| Crystal | Theory | Remark | Result |
|---|---|---|---|
| yttrium fluoride (010) [Pnma]/Ba2ZnN2(001) [I4/mmm] interface | r2SCAN+rVV10 | - | work per unit area to separate the interface into two free surfaces 0.37 J m⁻²; shortest distance across the interface 2.81 Å; interface dipole 0.07 eV |
| indium arsenide (110) [F-43m]/copper(I) iodide (110) [F-43m] interface | r2SCAN+rVV10 | - | reversible work per unit area to separate the interface into two free surfaces 0.88 J m⁻²; minimum film–substrate interatomic distance 2.31 Å; interface dipole 0.01 eV |
| scandium monogermanide (010) [Cmcm]/AlInN2(010) [Pmc21] [wurtzite (10-10)] interface | r2SCAN+rVV10 | this method failed a lab check: work of separation | work per unit area to separate the interface into two free surfaces 2.07 J m⁻² |
| I4/mcm Ni2B(110) on P4/mmm MnPd(110) | r2SCAN+rVV10 | - | work per unit area to separate the interface into two free surfaces 3.63 J m⁻²; shortest distance across the interface 2.29 Å; Φ(Ni2B) − Φ(MnPd) 0.93 eV |
| Pmmn RuB2(110) on R-3m RbHoO2(10-11) | r2SCAN+rVV10 | this method failed a lab check: work of separation | work per unit area to separate the interface into two free surfaces 0.31 J m⁻² |
| copper dialuminide (110) [I4/mcm]/bismuth niobate (010) [Pnna] interface | r2SCAN+rVV10 | this method failed a lab check: work of separation | work per unit area to separate the interface into two free surfaces 1.85 J m⁻² |
| magnesium gallate (001)–gold(001) interface | r2SCAN+rVV10 | this method failed a lab check: a work of adhesion's change between two substrates | reversible work per unit area to separate the interface into two free surfaces 0.82 J m⁻²; work of adhesion (capped at twice the metal surface energy) 0.82 J m⁻²; contact angle (CA) 114 degrees |
| I4/mmm WSi2(001) on I4/mmm Ca2ZnN2(001) | r2SCAN+rVV10 | this method failed a lab check: work of separation | work per unit area to separate the interface into two free surfaces 1.25 J m⁻² |
| Y3GaO6(110) [Cmc21]/NiSi3P4(102) [I-42m] interface | r2SCAN+rVV10 | - | work per unit area to separate the interface into two free surfaces 1.54 J m⁻²; shortest distance across the interface 1.71 Å; interface dipole -2.65 eV |
| P63/mmc Ti3Al(10-10) on P-1 HfZrO4(110) [baddeleyite (110)] | r2SCAN+rVV10 | this method failed a lab check: work of separation | work per unit area to separate the interface into two free surfaces 2.33 J m⁻² |
| tungsten monoboride (001) [I41/amd]/CaMg2As2(0001) [P-3m1] interface | r2SCAN+rVV10 | this method failed a lab check: work of separation | work per unit area to separate the interface into two free surfaces 1.29 J m⁻² |
| calcium magnesium nitride (0001) [P-3m1]/boron nitride (0001) [P63/mmc] interface | r2SCAN+rVV10 | - | work per unit area to separate the interface into two free surfaces 0.33 J m⁻²; shortest distance across the interface 2.99 Å; interface dipole 0.71 eV |